DFT results

the gas-phase dissociation MoO2(OEt) → MoO(OEt) + O was studied in r2SCAN-D4//ωB97X-D3(BJ) (remark: not checked against measurements), where its BDE at 0 K equals 6.56 eV.

the gas-phase dissociation SiCpF3 → SiCpF2 + F was studied in ωB97M-V//ωB97X-D3(BJ) (remark: not checked against measurements), where its BDE at 0 K equals 6.99 eV.

the gas-phase dissociation YH(OEt)2 → YH(OEt) + OEt was studied in ωB97M-V//ωB97X-D3(BJ) (remark: not checked against measurements; a structure keeps a stray imaginary mode), where its BDE at 0 K equals 4.92 eV.

the dissociation of CoOF into CoO and F in the gas phase was studied in B2GP-PLYP-D3(BJ)//ωB97X-D3(BJ) (remark: not checked against measurements; spin-contaminated), where its BDE at 0 K equals 5.69 eV.

the gas-phase dissociation Si(nPr)Cl2 → SiCl2 + nPr was studied in B2GP-PLYP-D3(BJ)//ωB97X-D3(BJ) (remark: not checked against measurements), where its BDE at 0 K equals 1.94 eV.

Within ωB97M-V//ωB97X-D3(BJ), the gas-phase dissociation SnMe2(OH) → SnMe2 + OH (remark: not checked against measurements) is found to have a BDE at 0 K of 2.82 eV.

the dissociation of gaseous HfCl(NH2)2 into HfCl(NH2) and NH2 was studied in CCSD(T)//ωB97X-D3(BJ) (remark: not checked against measurements; the spin-orbit correction may lower a closed shell slightly too much), where its BDE at 0 K equals 4.30 eV.

the gas-phase dissociation Zr(NEtMe) → Zr + NEtMe was studied in r2SCAN-D4//ωB97X-D3(BJ) (remark: not checked against measurements; a ground state's spin is unsure; an atom's spin-orbit lowering may be too small), where its BDE at 0 K equals 3.38 eV.

the gas-phase dissociation SiF2Br2 → SiF2Br + Br was studied in ωB97M-V//ωB97X-D3(BJ) (remark: not checked against measurements), where its BDE at 0 K equals 4.08 eV.

Within CCSD(T)//ωB97X-D3(BJ), the dissociation of CClBr2I into CBr2I and Cl in the gas phase (remark: not checked against measurements) is found to have a BDE at 0 K of 2.85 eV.

Within PBE0-D3(BJ)//ωB97X-D3(BJ), the gas-phase dissociation Al(CH2Ph)Cl2 → AlCl2 + CH2Ph (remark: not checked against measurements) is found to have a BDE at 0 K of 2.86 eV.

Within ωB97M-V//ωB97X-D3(BJ), the gas-phase dissociation SnMe2F → SnMe2 + F (remark: not checked against measurements) is found to have a BDE at 0 K of 4.03 eV.

the gas-phase dissociation HMe-amd → CH3NCCH3 + NHMe (parent molecule: N,N'-dimethylacetamidine) was studied in PBE0-D3(BJ)//ωB97X-D3(BJ) (remark: not checked against measurements), where its BDE at 0 K equals 3.82 eV.

Within CCSD(T)//ωB97X-D3(BJ), the gas-phase dissociation Ir(SiH3)(CO) → Ir(CO) + SiH3 (remark: not checked against measurements; includes a large, rough spin-orbit shift) is found to have a BDE at 0 K of 2.92 eV.

the gas-phase dissociation Mo(C6H6)(CO)2 → Mo(C6H6)(CO) + CO was studied in B2GP-PLYP-D3(BJ)//ωB97X-D3(BJ) (remark: not checked against measurements), where its BDE at 0 K equals 2.18 eV.

Within CCSD(T)//ωB97X-D3(BJ), the dissociation of GeF(NH2)2 into Ge(NH2)2 and F in the gas phase (remark: not checked against measurements) is found to have a BDE at 0 K of 3.27 eV.